Computed values

Cu(iPr-amd) + Cl → Cu(CH3CH(CH3)NC(CH2)NCH(CH3)CH3) + HCl (gas-phase abstraction), iPr-amd: N,N'-diisopropylacetamidinate
functional: transition-state theory with Eckart tunneling on PW6B95-D3(BJ)//ωB97X-D3(BJ)
remark: not checked against measurements; a lower saddle may exist; the pair may be trapped as a complex
log₁₀[k∞(100 °C)/(cm³ molec⁻¹ s⁻¹)]: -9.4
log₁₀[k∞(200 °C)/(cm³ molec⁻¹ s⁻¹)]: -9.5
log₁₀[k∞(300 °C)/(cm³ molec⁻¹ s⁻¹)]: -9.7
log₁₀[k∞(400 °C)/(cm³ molec⁻¹ s⁻¹)]: -9.8

β-Si3N4(0001) with surface densities of 6.0 nm⁻² for NH2 and 6.0 nm⁻² for NH, band of the Mo-N stretch of N bonded to Mo and Si (mixed with the Si-N stretch of N bonded to Mo and Si; twist of NH2 bonded to two Si; one mode per cell) at the reacting site after the step N-H* + MoF6 → N-MoF5* + HF, 1.5 nm² cell
functional: rev-vdW-DF2
remark: other bonds also changed, which the equation doesn't show; the product may have lower forms
mean bond distance of the stretching bonds: 1.784 Å

Cl_O in amorphous In-Ga oxide (In:Ga = 1:2), mean over sites
functional: DFT-r2SCAN
remark: a learned potential made the glass; not checked against measurements
Fermi level, counted upwards from the conduction band minimum, at which the ion takes two electrons and parts into a neutral O vacancy and a distant ion (charge +1): 0.65 eV

α-cristobalite SiO2(101) surface with 4.9 single silanol groups per nm², band of the O-H stretch of weakly hydrogen-bonded OH bonded to Si (the lower in wavenumber of 2 such; 2 modes per cell) at the reacting site before the step O-H* + SiMe3(NMe2) → O-SiMe3* + HNMe2, 1.6 nm² cell
functional: HSE06-D3(BJ)
mean bond distance of the stretching bonds: 0.964 Å

monoclinic ZrO2 (P21/c), Pd on Zr's site, charge +2, spin 1, about C1 symmetry, nucleus: O with 3 Zr at 2.17 to 2.25 Å, 2.61 Å from the atom with the most spin
functional: r²SCAN on HSE06 geometries
remark: a lower, rearranged state exists; in a test radical the isotropic part was over 25% off the all-electron value
isotropic part of the ¹⁷O hyperfine tensor: -45.1 MHz
anisotropic part b of the ¹⁷O hyperfine interaction (A∥ = a_iso + 2b): -56.1 MHz

RuAl (Pm-3m), vacancy-assisted Y migration, on Al's site, paired with a vacancy of Al, rich limits set by the pure elements or spontaneous vacancies, ignoring other compounds
functional: PBEsol on r²SCAN geometries
remark: the same calculation in r2SCAN missed its lab check; a structure wasn't relaxed in its final electronic state; an upper bound; the vacancy wasn't relaxed in its final electronic state; diffusion in real samples may be far faster
Ea for diffusion, equilibrium cv, Ru-rich: 5.55 eV
Ea for diffusion, equilibrium cv, Al-rich: 6.80 eV

hydroxylated w-ZnO(0001) with a bridging OH coverage of 5.6 nm⁻², adsorbed product of the step O-H* + InEt3 → O-InEt2* + C2H6, coverage 0.92 per nm²
functional: r²SCAN on r²SCAN+rVV10 geometries
remark: the slab has an unscreened polarization field; the product may have lower forms
ΔE_vac (adsorbate-covered minus adsorbate-free surface): 0.88 eV

interstitial H in amorphous In-W-Zn oxide (In:W:Zn = 3:1:2)
functional: HISS
remark: a learned potential made the glass; not checked against measurements
SD over sites of E(OH beside 2 trapped e⁻) − E(hydride) at q = -1: 0.44 eV

clean Ni(111), ordered monolayer of the phosphonic acid C12H24F3O3P (R-PO(OH)2 → RPO3H* + ½ H2, R = 12,12,12-trifluorododecyl), 3.21 molecules per nm², 1 per cell
functional: rev-vdW-DF2
remark: this kind of calculation missed its lab check; such changes were mostly too negative
work function change upon coating: -0.76 eV

reaction MoH2(cyclo[C(CHCH3)CHCHCHCH])(EtCp)* → MoH2(EtCp)* + cyclo[C(CHCH3)CHCHCHCH]* on Mo(110)
functional: harmonic transition-state theory on rev-vdW-DF2
remark: this method missed its lab check on barriers; an adsorbate's ring lies on the surface, and has nearly left its metal
log10(kf/s⁻¹) at 200 °C: 10.4
log10(kf/s⁻¹) at 300 °C: 10.9
log10(kf/s⁻¹) at 400 °C: 11.2

bare 4H-SiC(11-20), surface Si atom (bonded to 3 C, and to C of the adsorbate; 0.1 Å below the adsorbate-free surface's top heavy atom; Si-C 1.82 to 1.92 Å, Si-adsorbate C 1.91 Å) beside intact adsorbed aniline, coverage 0.93 per nm²
functional: PBEsol ΔSCF on r²SCAN+rVV10 geometries
binding energy Eb of the silicon 2p3/2 level with respect to the vacuum level of the surface without adsorbates (calibrated to one measured line): 105.37 eV
Si 2p3/2 core-level shift with respect to the substrate line: -0.20 eV

amorphous indium gallium zinc oxide with an atomic ratio of In:Ga:Zn = 1:3:6, Zn atom (bonded to 4 O; to 5 O without the defect; 3.82 Å from the defect) at interstitial H (charge -1; as H on metal; nearest metals Zn at 1.7 Å, Zn at 1.7 Å, Ga at 2.9 Å, Zn at 3.1 Å and Ga at 3.4 Å)
functional: LAK on r²SCAN geometries
remark: such values missed their lab check; a learned potential made the glass; usually not the lowest form at this charge
⁶⁷Zn NMR quadrupolar coupling parameter C_Q: 51.1 MHz

α-Al2O3 (R-3c), Ge on Al's site next to La on Al's site, charge +2, spin 1/2, about C1 symmetry, nucleus: O with 4 Al at 1.86 to 1.98 Å, 2.57 Å from the atom with the most spin
functional: PBEsol on HSE06 geometries
isotropic part of the ¹⁷O hyperfine tensor: -2.44 MHz
anisotropic part b of the ¹⁷O hyperfine interaction (A∥ = a_iso + 2b): -7.15 MHz
¹⁷O quadrupole coupling constant: 1.84 MHz
Voronoi atomic spin population ρ: 0.043 electrons

GeSe2 (amorphous), reaction Se-Se + HCl → Se-Cl + H-Se of one molecule with one Se-Se bond, at one 2.4 Å bond picked for a low transition state, with the attacked Se bonded to 1 Ge and 1 Se, and the leaving Se to 1 Ge and 1 Se at an angle of 94° to the bond
functional: rev-vdW-DF2 on r²SCAN+rVV10 geometries
remark: not checked against measurements; a learned potential made the glass
energy of the unreacted molecule adjacent to the bond vs. the isolated molecule and guest-free glass: 0.14 eV

amorphous indium gallium zinc oxide with an atomic ratio of In:Ga:Zn = 2:3:1, O atom (bonded to 1 In and 2 Ga; 3.20 Å from the defect) at an O vacancy (charge 0; the missing O was bonded to 1 In and 2 Ga; nearest metals Ga at 1.6 Å, Ga at 1.6 Å, In at 2.3 Å, Ga at 3.5 Å and Ga at 3.8 Å)
functional: DFT-r2SCAN
remark: such values missed their lab check; a learned potential made the glass
¹⁷O quadrupolar coupling constant C_Q: 6.24 MHz
asymmetry parameter η of the electric field gradient tensor: 0.57

Si2H6* → SiH3SiH2* + H* on F-precovered, Si-terminated Mo3Si(110) (17.7 F/nm²), 1.35 nm² cell
functional: optB88-vdW//rev-vdW-DF2
remark: the same calculation in rev-vdW-DF2 missed its lab check on clean surfaces' barriers; the surface itself rearranges; the layer rearranges into a higher form than its reference, and a lower one may exist; an adsorbed state may be short-lived
reverse activation energy relative to the separately adsorbed products: 1.06 eV